α-germanium, $\mathrm{S_{Ge}}$-$\mathrm{V_{Ge}}$ pair, net spin 0 μB at charge 0 and 1 μB at charge -1; HSE06 (remark: the spin is unsure; depends on the cell's size; from an extrapolated curve; such barriers missed their lab check, and real ones can be far lower); classical activation energy for electron capture at charge 0, from the CC diagram: 0.40 eV
solid Co(C10H16)(C5Me5) (C10H16 has SMILES CC1=C(C)C(C)C(C)=C1C), molecular crystal, space group Pbca, 8 formula units per primitive cell, hypothetical packing copied from the Rh analogue; rev-vdW-DF2; ⟨Co–C⟩: 2.037 Å; shortest intermolecular hydrogen–hydrogen contact distance: 2.13 Å; minimum intermolecular C–H distance: 2.75 Å; shortest intermolecular carbon–carbon contact distance: 3.63 Å
HBr attack on a Ga(OH)$_{2}$(H$_{2}$O)-AsH$_{2}$ cluster representing GaAs with Ga–As bond rupture in aqueous medium, 3 further explicit waters, etchant at 1 mol/L, its parts already together, a path on which the metal first binds the new group; ωB97M-V/SMD//B3LYP-D4 (remark: this method missed its lab check; includes the metal's uptake of water; the metal may hold too few waters); electronic energy, with respect to the isolated reactants, of the second intermediate with the bond unbroken and a new group other than H2O bound to the metal centre: -72.4 kJ/mol
second transition state in the aqueous oxidation of the Si-Si bond of SiH(OH)-SiH2 in the ring SiH(OH)(SiH2)5 (a cluster model of amorphous silicon) by HO2⁻, 3 further explicit waters, etchant at 1 mol/L, multistep oxidation; at this point: Si-O forms, Si-Si breaks, O-O breaks and H transfer; ωB97M-V/SMD//B3LYP-D4; Wiberg bond index (WBI) for the Si-Si bond to the departing group: 0.62; intrinsic atomic orbital (IAO) charge on the Si center: 0.94 e; IAO partial charge of the leaving silicon atom: 0.09 e
dissociation of adsorbed CHCC into adsorbed CCC and H on the Al/Ru-terminated RuAl(110) surface; harmonic transition-state theory on r²SCAN+rVV10//rev-vdW-DF2 (remark: the same calculation in rev-vdW-DF2 missed its lab check on barriers; the slab's lower magnetic state isn't used); log10 of the rate constant of the forward reaction in s⁻¹ at 200 °C: 5.1; log10 of the rate constant of the forward reaction in s⁻¹ at 300 °C: 6.5; log10 of the rate constant of the forward reaction in s⁻¹ at 400 °C: 7.6; log10 of the reverse reaction rate per site in s⁻¹ at unit coverages and 300 °C: 6.1
hafnium mononitride (Fm$\bar{3}$m), isolated 0.64 nm thick (110) slab, 4 atomic layers, 300 K, current along [1-10]; PBEsol on rescaled r²SCAN geometries (remark: not checked against measurements; functionals differ widely on its moments; a lower magnetic state may have been missed); ballistic conductance per unit width: 6.45 G₀/nm; ballistic conductance per unit area: 0.787 ×10¹⁵ S/m²; ballistic conductance per area normalized to the bulk value: 0.673; conductivity relative to bulk at the same constant relaxation time: 0.355
threefold-coordinated Si atom bonded to two Si and one O, close to the HfO$_{2}$/Si(001) interface, 0.4 Å into the Si from interface 1, the upper (001) face of Si against HfO2, total charge 0, reaction: Si• + HCl → Si-Cl + H; r²SCAN+rVV10 (remark: one path at one site in one model; the released atom ends up bonded, not free; the start was held apart, and is no minimum; not checked against measurements); formation energy of the initial state from the neutral dangling bond and gas-phase HCl: 0.67 eV
niobium trialuminide (I4/mmm), He at a vacancy trap on the Al sublattice, the lowest of the inequivalent Al sites, He next to 4 Nb and 8 Al, including the vacancy's formation, He taken from He gas, removed Al referred to the pure element; r²SCAN+rVV10 on rescaled r²SCAN geometries (remark: not checked against measurements); heat of solution without zero-point correction: 3.97 eV; solution energy E$_{sol}$ with r²SCAN ZPE: 4.03 eV
hydroxylated m-ZrO$_{2}$($\bar{1}$11) at a bridging OH coverage of 4.5 nm⁻², C atom (in C11H19O2; bonded to O and 2 C; one of 2 alike) of reacted 2,2,6,6-tetramethyl-3,5-heptanedione (enol) (split into C11H19O2 (on Zr) and H (on O)), coverage 0.56 per nm²; r²SCAN on r²SCAN+rVV10 geometries (remark: other products may be lower); Bader effective charge of carbon in the ground state: 0.77 e; range (max − min) of C 1s shifts over like atoms in the initial-state approximation: 0.16 eV
CH$_{3}$CH(CH$_{3}$)OH adsorbed on Ti$_{5}$Si$_{3}$(0001) exposing both Si and Ti atoms; RPBE//rev-vdW-DF2 (remark: the same calculation in rev-vdW-DF2 missed its lab check; the program warned about an electronic state); adsorbate binding energy (negative = attractive): -0.50 eV; E$_{f}$ [CH$_{4}$(g)/H$_{2}$O(g)/H$_{2}$(g) reference]: 2.09 eV
amorphous ternary oxide containing indium and gallium in a mole ratio of 1 to 5, H atom (of a hydroxyl; nearest O at 1.001 and 2.83 Å; its O has Ga at 1.86 Å (which has 4 O), In at 2.11 Å (6 O)) at interstitial H (charge -1; as a hydroxyl; nearest metals Ga at 2.2 Å, Ga at 2.3 Å, In at 2.7 Å, Ga at 3.3 Å and Ga at 3.6 Å); r2SCAN (remark: such values missed their lab check, which had only other elements; a learned potential made the glass; the structure isn't a minimum in HSE06; it may ionize in a larger cell; metals trap two of the electrons, and in HSE06 such forms are almost never as stable as charge +1); ²H quadrupolar coupling constant (C_Q): 0.211 MHz; quadrupolar asymmetry: 0.08
fluorinated bixbyite In2O3(111), with 3.4 bridging F per nm², surface In atom (bonded to 4 O and F, and to Cl of the adsorbate; 1.2 Å below the adsorbate-free surface's top heavy atom) beside reacted SiMe3Cl (split into C3H9FSi (with F from the slab, with no bond to the surface) and Cl (on In)), coverage 0.56 per nm²; r²SCAN ΔSCF on r²SCAN+rVV10 geometries (remark: its lab check passed, but had no case like this; other products may be lower); XPS chemical shift of In 3d5/2 from the substrate component: 0.56 eV; initial-state contribution to the substrate-referenced indium 3d5/2 binding-energy shift: 0.43 eV; core-hole screening contribution to the In 3d5/2 BE shift relative to the substrate signal: 0.13 eV
(110)-oriented silicon with hydrogen surface termination outside the reaction site, band of the Si-H stretch of SiH bonded to three Si (4 modes per cell) at the reacting site after the step GeCl4(g) → GeCl3* + Cl* (at two bonded surface atoms (bare Si and bare Si)), 1.3 nm² cell; r²SCAN+rVV10 (remark: the product may have lower forms); bond length averaged over the stretching bonds: 1.488 Å; Cartesian force constant of the bonded pair projected onto the bond axis: 16.4 eV/Å²
MgO(100) after 8.5 per nm² O-to-2 F replacements on the bare surface, recoil ejection of MgF from the surface, kick along the outward normal to the group MgF as a whole with ligands that it shared with its neighbours, which has 3 Mg-F, 1 Mg-O and 1 F-Mg bonds to the surface and whose Mg is outermost, 1.41 nm² cell at 0 K, one trajectory after a recoil of 9.7 eV, the departing fragment being the kicked atoms with any ligands that hung on them, less any that have broken away; r²SCAN molecular dynamics; height of the departing fragment above its starting position at 8.3 fs: 0.53 Å; height of the departing fragment above its starting position at 17.18 fs: 1.05 Å; height of the departing fragment above its starting position at 26.19 fs: 1.51 Å; height of the departing fragment above its starting position at 37.92 fs: 2.01 Å; height of the departing fragment above its starting position at 53.57 fs: 2.53 Å; height of the departing fragment above its starting position at 74.62 fs: 3.03 Å
hexagonal lanthanum(III) oxide (P$\bar{3}$m1), $\mathrm{Ge_{La}}$-$\mathrm{N_{O}}$ pair, charge 0, at a 4-fold site of O, C1 but nearly Cs symmetry, further mode above the host's phonon bands: the 2nd highest of 2, largest on an O with 1 Ge, 3 La, 5 O and 1 N as neighbours; r2SCAN; vibrational frequency in the harmonic approximation: 617 cm^-1
tantalum monocarbide (Fm$\bar{3}$m), isolated 0.89 nm thick (100) slab, 4 atomic layers; RPBE on rescaled r²SCAN geometries; DOS at E$_{F}$: 0.294 states/(eV atom)
an O vacancy in amorphous In-Mg oxide (In:Mg = 5:1), mean over 5 sites with 4 In around the O site; HSE06 (remark: a learned potential made the glass; not checked against measurements; the RPA puts such levels lower in energy; leaves out sites that trap nothing; some of its traps are shallow in r2SCAN, and may ionise in a larger cell); (+2/0) CTL below the CBM: -0.79 eV; energy of the conduction band minimum relative to the (+2/0) transition level, after any downhill hop at each charge: -0.93 eV
a-Ru$_{35}$Zr$_{65}$, melt-quenched; r²SCAN on PBEsol geometries (remark: not fully relaxed; a learned potential made the glass); approx. PDOS_Ru(E$_{F}$)/ΣPDOS(E$_{F}$): 40 %; approx. PDOS_Zr(E$_{F}$)/ΣPDOS(E$_{F}$): 60 %
SiOₓ (amorphous, x = 1.5, cell formula Si$_{44}$O$_{66}$), reaction Si-O + H2 → Si-H + H-O of one molecule with one Si-O bond, at one 1.63 Å bond picked as typical, with the attacked Si bonded to 3 O and 1 Si, and the leaving O to 2 Si at an angle of 146° to the bond; PBE0-D3(BJ) on r²SCAN+rVV10 geometries (remark: the glass is a bond-switching model); calculated supercell bandgap at the Γ point prior to insertion of the molecule: 4.65 eV; calculated supercell band gap at Γ with the unreacted molecule nearby: 4.64 eV; calculated zone-centre energy gap of the cell at the reaction's saddle point: 4.52 eV; calculated zone-centre energy gap of the cell at the product geometry: 4.65 eV
trinickel aluminide (Pm$\bar{3}$m), L12 structure, in shear on (111) along [11-2], other stresses relaxed; PBEsol (remark: not checked against measurements; approximate; only a few wavevectors were tested); σ$_{true}$ at first loss of stability (by phonon softening): 4.13 GPa; engineering shear strain at which the crystal first becomes unstable: 13.5 %
a Ga vacancy near the interface of HfO2 on GaAs(110), 5.0 Å into the GaAs from interface 2, the lower (110) face of GaAs against HfO2, at a site bonded to 4 As; HSE06 (remark: one site in one model; the defect moves or rebonds away from this site; this method missed its lab check); isotropic 69Ga hyperfine splitting constant of the atom bearing the most spin density, in the +2 charge state: 1209.2 MHz
4H-SiC (P63mc), Ge on Si's site next to Ti on Si's site, on the hexagonal site of Si and the quasi-cubic site of Si, net spin 0 μB at charge 0 and 1 μB at charge -1; r2SCAN (remark: the pair isn't bound at some charges; one charge would lose its carrier to a band; such values missed their lab check); Franck–Condon relaxation energy in charge state 0 after a vertical transition from charge state -1: 0.34 eV; S$_{HR}$ in charge state 0, from the geometry of charge state -1: 5.9; accepting-mode phonon energy ħΩ for charge state 0, along the 0/-1 configuration coordinate: 49 meV; Franck–Condon relaxation energy in charge state -1 after a vertical transition from charge state 0: 0.26 eV; S$_{HR}$ in charge state -1, from the geometry of charge state 0: 4.6; accepting-mode phonon energy ħΩ for charge state -1, along the 0/-1 configuration coordinate: 44 meV
otherwise H-passivated Ge(001)-2×1 surface, reaction SiH2Cl2(g) → SiH2Cl* + Cl* (dissociative adsorption; SiH2Cl goes to the Ge atom and Cl to the B atom) at the two atoms of one dimer (bare Ge and bare B), 2.56 nm² cell; rev-vdW-DF2//r²SCAN+rVV10 (remark: r2SCAN+rVV10 missed its lab check on barriers; its electronic state is in doubt); reverse activation barrier E$_{a}$(rev): 1.33 eV
2-atom indium cluster supported on β-Si$_{3}$N$_{4}$(10$\bar{1}$0) bearing 4.5 NH$_{2}$ and 4.5 NH per square nanometre, lowest form found, unreacted with the surface; PBEsol (remark: the same calculation in r2SCAN+rVV10 missed its lab check); energy gain per atom on clustering of isolated adatoms (positive if clustering is favourable): 0.42 eV; reaction energy for cluster(N) → cluster(N−1) + isolated adatom, all adsorbed: 0.84 eV; binding energy per atom relative to free atoms (positive = bound): 1.19 eV